Computed values

LC-ωPBE-D3(BJ)/SMD//B3LYP-D4 gives the solution-phase reaction HF + Si₂H₆ → SiH₂F(SiH₃) + H₂ (solvent: water) (1 M in pure H2O, no dissociation, no explicit solvent waters) (remark: checked against only a few measurements; the continuum hydrates HF too weakly) a ΔG of reaction (25 °C) of -75.5 kJ/mol.

r2SCAN-D4/SMD//B3LYP-D4 gives the aqueous reaction HCl + Si(NH2)(NHSiH3)3 → NH3 + SiCl(NHSiH3)3 (undissociated molecules at 1 mol/L in pure water, no explicit solvent) (remark: checked against only a few measurements) a ΔG of reaction (25 °C) of -50.2 kJ/mol.

r2SCAN-D4/SMD//B3LYP-D4 gives the reaction between H₃PO₄ and SiF(OH)₂(OSiH₃) in aqueous solution giving SiF(OH)₂(OP(O)(OH)₂) and SiH₃(OH) (1 M in pure H2O, no dissociation, no explicit solvent waters) (remark: checked against only a few measurements) a ΔG of reaction (25 °C) of 16.9 kJ/mol.

ωB97M-V/SMD//B3LYP-D4 gives the aqueous reaction Si(OH)2(OSiH3)(C(CH3)3) + H2O → Si(OH)3(C(CH3)3) + SiH3(OH) (undissociated molecules at 1 mol/L in pure water, no explicit solvent) (remark: checked against only a few measurements) a ΔG of reaction (25 °C) of 6.2 kJ/mol and a ΔE_rxn (electronic) of 21.6 kJ/mol.

LC-ωPBE-D3(BJ)/SMD//B3LYP-D4 gives the solution-phase reaction HBr + Ga(OH)₂(PH₂)(H₂O) → PH₃ + GaBr(OH)₂(H₂O) (solvent: water) (1 M in pure H2O, no dissociation, no explicit solvent waters) (remark: checked against only a few measurements) a ΔG of reaction (25 °C) of -88.6 kJ/mol.

r2SCAN-D4/SMD//B3LYP-D4 predicts that the reaction between H₃PO₄ and GaCl₂(SbH₂)(H₂O) in aqueous solution giving P(O)(OH)₂(OGaCl₂(H₂O)) and SbH₃ (1 M in pure H2O, no dissociation, no explicit solvent waters) (remark: checked against only a few measurements) has a ΔG of reaction (25 °C) of -22.8 kJ/mol.

PBE0-D3(BJ)/SMD//B3LYP-D4 predicts that the solution-phase reaction H₂O₂ + Ge(SiH₃)₃(SiH₂OH) → H₂O + Ge(SiH₃)₃(OSiH₂OH) (solvent: water) (1 M in pure H2O, no dissociation, no explicit solvent waters) (remark: checked against only a few measurements) has a ΔG of reaction (25 °C) of -410.6 kJ/mol.

ωB97M-V/SMD//B3LYP-D4 gives the aqueous reaction H2O + In(OH)2(NHInF(OH)(H2O))(H2O) → In(OH)2(NH2)(H2O) + InF(OH)2(H2O) (undissociated molecules at 1 mol/L in pure water, no explicit solvent) (remark: checked against only a few measurements) a ΔG of reaction (25 °C) of 5.7 kJ/mol and a ΔE_rxn (electronic) of 33.3 kJ/mol.

r2SCAN-D4/SMD//B3LYP-D4 gives the solution-phase reaction S(O)₂(OH)(OOH) + GeH₂(GeH₃)₂ → H₂SO₄ + GeH₂(GeH₃)(OGeH₃) (solvent: water) (1 M in pure H2O, no dissociation, no explicit solvent waters) (remark: checked against only a few measurements) a ΔG of reaction (25 °C) of -349.1 kJ/mol.

DLPNO-CCSD(T)/CBS//B3LYP-D4 plus ωB97M-V/SMD solvation predicts that the aqueous reaction H3PO4 + In(OH)2(OGa(OH)2(H2O))(H2O) → P(O)(OH)2(OIn(OH)2(H2O)) + Ga(OH)3(H2O) (1 M in pure H2O, no dissociation, no explicit solvent waters) (remark: checked against only a few measurements) has a ΔG of reaction (25 °C) of -12.6 kJ/mol.

PBE0-D3(BJ)/SMD//B3LYP-D4 predicts that the aqueous reaction Si(NH2)3(NHSi(NH2)3) + H3PO4 → Si(NH2)4 + Si(NH2)3(OP(O)(OH)2) (1 M in pure H2O, no dissociation, no explicit solvent waters) (remark: checked against only a few measurements) has a ΔG of reaction (25 °C) of -80.1 kJ/mol.

r2SCAN-D4/SMD//B3LYP-D4 gives the aqueous reaction H3PO4 + Te(GeH3)(GeH2OH) → P(O)(OH)2(OGeH2OH) + TeH(GeH3) (undissociated molecules at 1 mol/L in pure water, no explicit solvent) (remark: checked against only a few measurements) a ΔG of reaction (25 °C) of 15.0 kJ/mol.

ωB97M-V/C-PCM//B3LYP-D4 predicts that the solution-phase reaction H₂O₂ + SiH(OSiH₃)₃ → H₂O + Si(OH)(OSiH₃)₃ (solvent: water) (1 M in pure H2O, no dissociation, no explicit solvent waters) (remark: checked against only a few measurements) has a ΔG of reaction (25 °C) of -440.8 kJ/mol.

r2SCAN-D4/SMD//B3LYP-D4 predicts that the solution-phase reaction CH₃C(O)OOH + Si(OH)₃(GeH₃) → CH₃COOH + Si(OH)₃(OGeH₃) (solvent: water) (1 M in pure H2O, no dissociation, no explicit solvent waters) (remark: checked against only a few measurements) has a ΔG of reaction (25 °C) of -454.2 kJ/mol.

DLPNO-CCSD(T)/CBS//B3LYP-D4 plus ωB97M-V/SMD solvation predicts that the aqueous reaction H2O2 + In(OH)2(NHIn(OH)2(H2O))(H2O) → In(OH)2(OOH)(H2O) + In(OH)2(NH2)(H2O) (undissociated molecules at 1 mol/L in pure water, no explicit solvent) (remark: checked against only a few measurements) has a ΔG of reaction (25 °C) of 6.7 kJ/mol.

r2SCAN-D4/SMD//B3LYP-D4 predicts that the solution-phase reaction HCl + Si(NH₂)₄ → NH₃ + SiCl(NH₂)₃ (solvent: water) (1 M in pure H2O, no dissociation, no explicit solvent waters) (remark: checked against only a few measurements) has a ΔG of reaction (25 °C) of -58.8 kJ/mol.

ωB97M-V/SMD//B3LYP-D4 predicts that the aqueous reaction HF + Si(GeH3)4 → SiF(GeH3)3 + GeH4 (undissociated molecules at 1 mol/L in pure water, no explicit solvent) (remark: checked against only a few measurements; the continuum hydrates HF too weakly) has a ΔG of reaction (25 °C) of -72.3 kJ/mol and a ΔE_rxn (electronic) of -59.8 kJ/mol.

DLPNO-CCSD(T)/CBS//B3LYP-D4 plus ωB97M-V/SMD solvation gives the aqueous reaction Si(NH2)3(N(CH3)2) + H3PO4 → CH3(NHCH3) + Si(NH2)3(OP(O)(OH)2) (undissociated molecules at 1 mol/L in pure water, no explicit solvent) (remark: checked against only a few measurements) a ΔG of reaction (25 °C) of -102.0 kJ/mol.

ωB97M-V/C-PCM//B3LYP-D4 predicts that the solution-phase reaction NH₃ + SiBr(SiH₃)₃ → HBr + Si(NH₂)(SiH₃)₃ (solvent: water) (1 M in pure H2O, no dissociation, no explicit solvent waters) (remark: checked against only a few measurements) has a ΔG of reaction (25 °C) of 60.1 kJ/mol.

PBE0-D3(BJ)/SMD//B3LYP-D4 gives the solution-phase reaction H₂O + Si(OH)₃(OHfF₃) → Si(OH)₄ + HfF₃(OH) (solvent: water) (1 M in pure H2O, no dissociation, no explicit solvent waters) (remark: checked against only a few measurements) a ΔG of reaction (25 °C) of 5.1 kJ/mol.

ωB97M-V/SMD//B3LYP-D4 predicts that the solution-phase reaction HF + SiHCl(SiH₃)₂ → HCl + SiHF(SiH₃)₂ (solvent: water) (1 M in pure H2O, no dissociation, no explicit solvent waters) (remark: checked against only a few measurements; the continuum hydrates HF too weakly) has a ΔG of reaction (25 °C) of -15.4 kJ/mol and a ΔE_rxn (electronic) of -9.7 kJ/mol.

LC-ωPBE-D3(BJ)/SMD//B3LYP-D4 gives the aqueous reaction H2O2 + Ti(NH2)3(NHTi(NH2)3) → Ti(NH2)4 + Ti(NH2)3(OOH) (undissociated molecules at 1 mol/L in pure water, no explicit solvent) (remark: checked against only a few measurements) a ΔG of reaction (25 °C) of -34.4 kJ/mol.

ωB97M-V/SMD//B3LYP-D4 predicts that the solution-phase reaction Br₂ + In(OH)₂(SbH₂)(H₂O) → SbH₂Br + InBr(OH)₂(H₂O) (solvent: water) (1 M in pure H2O, no dissociation, no explicit solvent waters) (remark: checked against only a few measurements) has a ΔG of reaction (25 °C) of -236.1 kJ/mol and a ΔE_rxn (electronic) of -235.5 kJ/mol.

r2SCAN-D4/SMD//B3LYP-D4 predicts that the aqueous reaction H2O + SiH(SiH3)2(OSiH3) → Si(OH)(SiH3)2(OSiH3) + H2 (undissociated molecules at 1 mol/L in pure water, no explicit solvent) (remark: checked against only a few measurements) has a ΔG of reaction (25 °C) of -77.5 kJ/mol.